Simulation summary

At the HSE06-D3(BJ) on r²SCAN+rVV10 geometries level, a single C atom on free-standing graphene with a divacancy whose 4 edge carbons are substituted by N (remark: r2SCAN+rVV10 missed the one such barrier measured; changing places with one of the sheet's atoms may be far easier; partly strain, at r2SCAN+rVV10's lattice constant) shows an energy relative to the free atom (at the transition state for passing through) of -5.30 eV and an energy relative to an adatom on the pristine sheet (at the transition state for passing through) of -4.33 eV.

At the rev-vdW-DF2 on r²SCAN+rVV10 geometries level, one Ne atom in amorphous GeSe2 (at one cell's lowest site, centred 3.64 Å from the nearest atom of the undisturbed glass, closest contact Ne to Se 3.65 Å) (remark: not checked against measurements; a learned potential made the glass) shows a solution energy (from the free gas, negative if bound) of -0.10 eV.

At the transition-state theory on RPBE//r²SCAN+rVV10 level, the reaction C2H5* → H* + C2H4(g) (β-hydride elimination; the group's β H atom goes to a surface Sb atom that is three or more bonds from its site) at two bonded surface atoms (Ga-C2H5 and bare Sb) on otherwise clean GaSb(110) surface (A = 1.58 nm² per surface cell) (remark: not checked against measurements) shows a log10 of the rate constant of crossing the barrier in s⁻¹ (400 °C) of -1.1, a log10 of the rate constant of crossing the barrier in s⁻¹ (550 °C) of 1.4 and a log10 of the rate constant of crossing the barrier in s⁻¹ (700 °C) of 3.2.

According to DFT-r2SCAN, W_Ga in alpha-gallia (R3̄c) (charge state +3) has a displacement of W from the lattice site of 0.07 Å.

According to r²SCAN+rVV10, non-polar orthorhombic (Pbcn) HfO2 with Al on 12.5% of the cation sites, Si on 6.25% of the cation sites and compensating vacancies on 3.12% of the O sites (stress-free, one quasi-random Hf26Al4Si2O62 cell) (remark: not checked against measurements) has a computed band gap (counting any defect levels) of 4.59 eV.

According to DFT-r2SCAN, Ag substitution for Cu at the (112)[11̄0] symmetric tilt GB in CuAl₂ (θ phase) (solute on the most highly compressed Cu site, 0.83 nm² of boundary per solute atom) (remark: not checked against measurements) has a segregation energy from a substitutional site in bulk CuAl2 (negative if bound) of -0.14 eV.

At the B3LYP-D4/C-PCM level, aqueous Si-O scission with OH⁻ as the etching species (Si(OSiH₃)F₂-OSiH₃ cluster for SiO₂) (A-type (associative) path, +1 explicit H2O, 1 M etchant) (remark: this method missed its lab check; with so few waters the barrier may be far off) shows a Gibbs energy rise at 25 °C (between the two points that set ωB97M-V's barrier) of 61.3 kJ/mol.

At the ωB97M-V/SMD//B3LYP-D4 level, the fourth transition state in the aqueous cleavage of the B-N bond of B(NH2)2-NHB(NH2)2 (a cluster model of boron nitride) by water (3 further explicit waters, in pure water, associative path; at this point: B-N breaks) shows a B-N Wiberg bond order (bond to the leaving group) of 0.28, an intrinsic atomic orbital charge on the central B of 0.81 e and an intrinsic atomic orbital charge on the leaving N of -0.78 e.

According to LAK on r²SCAN geometries, an O atom (bonded to 3 In and 1 Ga; 2.66 Å from the defect) at an O vacancy with one H 2.3 Å away (charge -1; as H on metal; the missing O was bonded to 2 In and 2 Ga; the metals nearest to the vacant site are In at 1.8 Å, Ga at 2.2 Å, In at 2.4 Å, Ga at 2.4 Å and In at 2.8 Å) in amorphous In-Ga-Zn oxide (In:Ga:Zn = 3:2:1) (remark: such values missed their lab check; a learned potential made the glass; metals trap two of the electrons, and in HSE06 such forms are almost never as stable as charge +1) has a quadrupole coupling C_Q of ¹⁷O of -1.47 MHz.

According to r²SCAN+rVV10, I-covered TiN(100) at a coverage of 5.6 I atoms/nm², starting from the clean surface (surface area of 0.71 nm² per cell) has a mean Bader charge before the modification (surface Ti bonded to 1 I of the added atoms) of 1.84 e, a mean Bader charge after the modification (surface Ti bonded to 1 I of the added atoms) of 1.92 e, a mean length of the intact back bonds to N before the modification (surface Ti bonded to 1 I of the added atoms) of 2.092 Å and a mean length of the intact back bonds to N after the modification (surface Ti bonded to 1 I of the added atoms) of 2.139 Å.

At the HSE06 band edges on the r²SCAN+rVV10 line-up level, a shorted MIM structure with cobalt-terminated CoAl(001) plates and a (001)-oriented P4mm PbZr₀.₅Ti₀.₅O₃ insulator (16 cation planes thick, ending in (Zr,Ti)O2 below and PbO above, ordered alloy, CsCl-type CoAl strained to fit the film, abrupt single-domain model, polarized toward the top interface) (remark: this method missed its lab check; sensitive to spin) shows an electron barrier (interface that the polarization points away from) of 1.69 eV, an electron barrier (interface that the polarization points toward) of 0.66 eV, a hole barrier (interface that the polarization points away from) of 1.85 eV and a hole barrier (interface that the polarization points toward) of 2.88 eV.

At the optB88-vdW//rev-vdW-DF2 level, the dissociation of adsorbed MoO₂I into adsorbed MoOI and O on O-precovered Mo(110) (6.2 O atoms per nm²) (in-plane cell area 1.12 nm²) (remark: the same calculation in rev-vdW-DF2 missed its lab check on clean surfaces' barriers; the layer rearranges into a higher form than its reference, and a lower one may exist) shows an activation barrier from the adsorbed reactant of 0.44 eV.

According to PBE0-D3(BJ)//ωB97X-D3(BJ), the gas-phase dissociative electron attachment e⁻ + TeMe(OSiMe3) → TeMe + OSiMe3⁻ (remark: not checked against measurements) has a thermochemical threshold energy at 0 K of -0.09 eV.

At the ωB97M-V//r²SCAN+rVV10 level, the reaction HfCl4 → HfCl3* + Cl* (dissociative adsorption) on bare monoclinic WO3(001) (1.08 nm² cell) (remark: not checked against measurements) shows an adsorption energy before reaction (negative if bound) of -1.53 eV and a reaction energy (from the separated reactants to the product) of -1.27 eV.

According to RPBE//r²SCAN+rVV10, the reaction O-H* + O-HfBr3* → (O)2HfBr2* + HBr (later ligand exchange; following O-H* + HfBr4 → O-HfBr3* + HBr; the grafted Hf is bonded to two O and one OH of the surface) on hydroxylated monoclinic HfO₂(1̄11) with 2.3×10¹⁴ cm⁻² terminal and 2.3×10¹⁴ cm⁻² bridging OH groups (A = 1.31 nm² per surface cell) (remark: r2SCAN+rVV10 missed its lab check on barriers; a lower path may exist; other bonds change too; the path ends above the lowest product, and the step's own rise may be far lower; the saddle may be that of another motion) has an overall barrier (largest rise from any state to a later one, desorption included) of 1.50 eV.

According to DFT-PBEsol, Ni on W's site at the 1/2⟨111⟩ edge dislocation in W (Im-3m) (Burgers vector 1/2⟨111⟩, line along ⟨112⟩, glide plane (110), one defect per 7.7 Å of line) has a distance of its best site from the core's centre of 0.8 Å.

According to DFT-r2SCAN, Rh_Zr in ferroelectric orthorhombic zirconium oxide has a Bader charge of the Rh atom (defect charge -5) of -0.11 e.

At the r²SCAN + T-matrix and Boltzmann transport level, H on As's site in zinc-blende InAs (F-43m) (neutral, H relaxed off the site, like an interstitial beside a vacancy, 1e20 defects/cm³, 300 K, relaxation-time approximation) (remark: this method missed its lab check; the host's gap nearly or wholly closes in this functional) shows a phonon frequency (below which 50% of the heat is carried) of 0.74 THz and a phonon mean free path (below which 50% of the heat is carried) of 350 nm.

At the r²SCAN+rVV10 level, the reaction H(g) + NH2* → NH* + H2(g) (abstraction by a radical) at a surface Si atom on 2×1-reconstructed 3C-SiC(001) surface, otherwise fully H-terminated (with an H-terminated Si neighbour, 1.52 nm² supercell) (remark: not checked against measurements; an electron probably moves on adsorption; the surface has already gained unpaired spins) shows an adsorption energy before reaction (negative if bound) of -0.83 eV.

According to DFT-r2SCAN, Sr,Mo-codoped polar orthorhombic ZrO₂ (Pca2₁) with 3.12% Sr and 3.12% Mo on the cation sites (zero pressure, single Zr₃₀SrMoO₆₄ SQS realization, uniform (no nucleation or domain walls) switching through the tetragonal phase) (remark: the same calculation in r2SCAN+rVV10 missed its lab check; real films switch at far lower fields) has an intrinsic coercive field from the path's steepest slope (forward) of 6.8 MV/cm and an intrinsic coercive field from the path's steepest slope (backward) of 6.3 MV/cm.

According to rev-vdW-DF2, the reaction HCOOH* → HCOO* + H* on Ir(111) precovered with 2.5 Me-amd per nm² (1.61 nm² cell, Me-amd: N,N'-dimethylacetamidinate) (remark: this method missed its lab check on clean surfaces' barriers; the barrier may be too high, as the path starts above the reactants' lowest state; any barrier to entering the layer is left out) has an energy of the transition state relative to the gas-phase reactant of -0.47 eV.

At the DFT-HSE06 level, a nearest-neighbor Hᵢ–Ge_Si pair in quartz (silicon dioxide) (P3₂21) (net magnetization 1 μB (q = 0), 0 μB (q = -1)) (remark: it has rearranged away from the named sites; one charge is never the lowest (negative U); such values missed their lab check) shows an emission width at 0 K (electron capture at charge 0) of 0.57 eV and an emission width at 0 K (hole capture at charge -1) of 0.57 eV.

At the PBE0-D3(BJ)//ωB97X-D3(BJ) level, gaseous Co(OAc)3⁺ (doublet, cation of: tris(acetato)cobalt) shows an electronic energy of the quartet relative to the doublet of 0.61 eV.

At the r²SCAN+rVV10//rev-vdW-DF2 level, Pt(PF₃)₄ adsorbed on the Pt (111) facet (remark: the same calculation in rev-vdW-DF2 missed its lab check on binding energies) shows a harmonic free energy of adsorption at 10 Pa (200 °C) of 0.50 eV, a harmonic free energy of adsorption at 10 Pa (300 °C) of 0.77 eV and a harmonic free energy of adsorption at 10 Pa (400 °C) of 1.03 eV.